DFT results

Compound & Space group & Method & Result \\
\hline
BaAg2Cl8 & I422 & SevenNet-l3i5 (machine-learned potential) & volume 31.4 Å^3/atom \\
LaPdAsF & P4/nmm & HSE06 hybrid DFT & calculated band gap Eg 0.00 eV \\
monoclinic GaAlS3 & Cc & MVS & calculated band gap Eg 3.33 eV \\
hexagonal BaPdO3 & P6_3/mmc & HSE06 hybrid DFT & calculated band gap Eg 3.16 eV \\